Formula; System; Theory; Remark; Result
SiH4* → SiH3* + H* on Si-terminated IrSi(011) (b < a < c) with 8.9 Cl nm⁻² preadsorbed; 1.57 nm² cell; RPBE//rev-vdW-DF2; not checked against measurements; reaction energy (each species adsorbed separately) -0.65 eV
surface dissociation step CH3N* + * → CH2N* + H* on Co/Si-terminated CoSi2(110); -; harmonic transition-state theory on rev-vdW-DF2; this method missed its lab check on barriers; "log10 of the forward rate constant in s⁻¹ (200 °C) 0.5; log10 of the forward rate constant in s⁻¹ (300 °C) 2.5; log10 of the forward rate constant in s⁻¹ (400 °C) 3.9; log10 of the backward rate constant in s⁻¹ (300 °C, per site at unit coverages) 8.5"
gallium zinc oxide (amorphous, 5 Ga per 1 Zn); "O atom (bonded to 2 Ga and 1 Zn; 3.28 Å from the defect) (the higher in coupling of 2 such) at an O vacancy (charge +2; the missing O was bonded to 3 Ga and 1 Zn; nearest metals Ga at 1.9 Å, Ga at 2.3 Å, Zn at 2.5 Å, Ga at 2.8 Å and Ga at 3.0 Å)"; HSE06 on r²SCAN geometries; "such values missed their lab check; a learned potential made the glass; includes a lasting rearrangement of the glass"; quadrupole coupling C_Q of ¹⁷O 5.49 MHz
a parallel bilayer of MoSi2N4 sliding from AbBcBbA BcCaCcB to AbBcBbA CaAbAaC stacking; at -2% biaxial strain, sites lettered from the bottom, anions in capitals; LDA; not checked against measurements; "lattice constant (fixed at the lone layer's with this strain) 2.821 Å; change in the electrostatic potential step (vacuum above minus below) -208.7 mV; switchable 2D polarization (half the magnitude of the change in the vertical dipole per area) 0.924 pC/m; sliding barrier 7.90 meV per unit cell; sliding barrier per area 1.146 meV/Å²; peak interlayer shear stress 355 MPa"
carbon-doped P6₃mc AlN with 1.39% substitution on the aluminum sublattice (6.7×10²⁰ dopant atoms/cm³); periodic array of neutral dopants, at the undoped r2SCAN lattice, site symmetry m, no spin-orbit coupling; LAK on r²SCAN geometries; "not checked against measurements; another form is close in energy, and other methods may prefer it"; "calculated mean energy of the majority-spin C p level in the gap (above the valence band edge) 2.76 eV; calculated bottom of the majority-spin C p level in the gap (above the valence band edge) 2.74 eV; calculated top of the majority-spin C p level in the gap (above the valence band edge) 2.76 eV; filling of the majority-spin C p level in the gap 100 %; share on C of the majority-spin C p level in the gap 51 %"
Co-for-Ir substitution at the coincidence-site-lattice interface of IrAl(110) with O-terminated α-quartz SiO2(0001); substituting for Ir 1.6 Å from the interface plane, one solute atom per 1.27 nm², matched at 10:6 surface cells, rotated by 0°, SiO2 strained by 1.4% and -0.6%; r2SCAN; "not checked against measurements; an idealized interface, with no sites tried inside the SiO2; the partner has distorted; the host has moments that may be an artifact"; segregation energy from a substitutional site in bulk IrAl (negative if bound) 0.21 eV
adsorbed Sb monomer at a type-B step (triangular microfacet) on Zn(0001); -; RPBE; the same calculation in r2SCAN+rVV10 missed its lab check on barriers; hopping barrier on the upper terrace 0.080 eV
aqueous [Ge(H2PO4)(H2O)2]⁺; "trigonal pyramidal, singlet, ligand bound by 1 phosphoryl O, protonated at phosphoryl O ×2; ligand, in any protonation state: phosphate"; ωB97M-V/SMD//B3LYP-D4 with 12 explicit outer waters; -; total intrinsic atomic orbital charge on the outer waters 0.46 e